According to r2SCAN meta-GGA, tetragonal Hf-Ir-Cu compound Hf₄Ir₃Cu (space group I4/mmm, no. 139) has a L* (CIELAB colour) of 76, an a* value of -1, a b* (CIELAB color) of 13 and a chroma (C*_ab) of 13.